Calculated properties

| Crystal | Space group | Case | Method | Result |
|---|---|---|---|---|
| Zr2OsPdSb2 | I-42d | - | DFT-r2SCAN | field gradient Vzz (Os) 1.24 ×10²¹ V/m²; field gradient's asymmetry (Os) 0.00 |
| α-La2W2O9 | - | La antisite on the W site (La_W), Wyckoff position 2i (0.34, 0.35, 0.8), at the chemical potential limit that most favours the defect | r2SCAN with HSE06 band edges | formation energy with Fermi level in mid gap 4.13 eV |